DFT results

## O-precovered Ru(0001) (0.25 ML, hcp sites, 2×2), surface Ru atom (bonded to 9 Ru, and to Cl of the adsorbate; 1.2 Å below the adsorbate-free surface's top heavy atom) beside intact adsorbed GeCl4, θ = 0.99 nm⁻²
r2SCAN on r2SCAN+rVV10 geometries results
remark: at best metastable, as a reacted form is lower
ground-state q$_{Bader}$(Ru): 0.06 e
Bader atomic charge q(Ru) in the core-hole final state, hole charge counted: -0.23 e

## isolated Ru atom on free-standing monolayer h-BN with a 55-77 Stone-Wales defect, as-landed position, atom supplied from below
r2SCAN+rVV10 results
remark: the atom heals the defect
Q$_B$(Ru): -0.21 e
r$_{min}$(Ru–B): 1.95 Å

## Ru interstitial in hydrogenated amorphous silicon carbonitride (a-SiCN:H, 39 at.% H), net charge 0, mean of the cells
r²SCAN results
remark: the glass is a bond-switching model
Bader net charge q$_B$ of Ru at the top of the migration barrier: 0.29 e

## bare θ-TaN(0001), ending in Ta, Ru atom (bonded to 3 Ta of the surface) of reacted RuO4 (split into Ru (on Ta) and 4 × O (on Ta)), θ = 1.12 nm⁻²
r2SCAN on r2SCAN+rVV10 geometries results
remark: the surface is metastable, as it has a lower form; other products may be lower
ground-state q$_{Bader}$(Ru): -0.98 e
Bader atomic charge q(Ru) in the core-hole final state, hole charge counted: -1.02 e
adsorbate Bader electron gain in the core-hole state (overstates charge transfer): 1.04